First-principles data

In on Hf's site near the interface of amorphous HfO2 on amorphous InGa3Zn2O8, 5.7 Å into the amorphous HfO2 from interface 1, at a site bonded to 7 O / HISS (remark: one site in one model; a metastable level in HSE06; the same calculation in HSE06 missed its lab check) / transition level above valence band of amorphous InGa3Zn2O8 (0/-1): 1.59 eV
interstitial In atom in the vicinity of the a-Al₂O₃/a-InGa₃Zn₂O₈ interface, 5.7 Å into the amorphous InGa3Zn2O8 from interface 2, bonded to 6 O at charge +3, bonded to 1 In + 3 O at charge +1 / TASK (remark: one site in one model; a metastable level in HSE06; the glass itself may hold the carrier; the same calculation in HSE06 missed its lab check) / transition level above valence band of amorphous InGa3Zn2O8 (+2/+1): 2.01 eV